Task: estimate the RPBE result for F2 adsorbed on bare Pd(111) (coverage 0.95 per nm², reacted: split into 2 × F (on Pd), 1 F-F bond opened).
Answer: shortest F(adsorbate)-Pd(surface) bond length 2.28 Å